DFT results

single Ru adatom on Cu(100) with 0.25 ML Co substituted into the top layer by transition-state theory on RPBE with PBEsol's prefactor (remark: not checked against measurements; the added element's arrangement is assumed) => hopping rate per path in the easiest direction at 25 °C 6.9e-11 s⁻¹, hopping rate per path in the easiest direction at 100 °C 2.6e-06 s⁻¹, hopping rate per path in the easiest direction at 250 °C 0.44 s⁻¹, hopping rate per path in the easiest direction at 400 °C 350 s⁻¹
single phosphorus atom on the (0001) face of cobalt by transition-state theory on RPBE (remark: the same calculation in r2SCAN+rVV10 missed its lab check on barriers) => hopping rate per path in the easiest direction at 25 °C 2e+10 s⁻¹, hopping rate per path in the easiest direction at 100 °C 5.9e+10 s⁻¹, hopping rate per path in the easiest direction at 250 °C 2e+11 s⁻¹
lone Ru atom adsorbed on Ta(110) with both in-plane lattice constants expanded by 3% by transition-state theory on r2SCAN+rVV10 (remark: not checked against measurements) => hopping rate per path in the easiest direction at 25 °C 0.98 s⁻¹, hopping rate per path in the easiest direction at 100 °C 270 s⁻¹, hopping rate per path in the easiest direction at 250 °C 170000 s⁻¹, hopping rate per path in the easiest direction at 400 °C 6e+06 s⁻¹
single Ru adatom on a coherently strained Ir bilayer on a substrate of Rh(111) by transition-state theory on RPBE with PBEsol's prefactor (remark: not checked against measurements; functionals disagree on its spin; the added element's arrangement is assumed) => hopping rate per path in the easiest direction at 25 °C 1.1e+08 s⁻¹, hopping rate per path in the easiest direction at 100 °C 8.2e+08 s⁻¹, hopping rate per path in the easiest direction at 250 °C 8.3e+09 s⁻¹, hopping rate per path in the easiest direction at 400 °C 3e+10 s⁻¹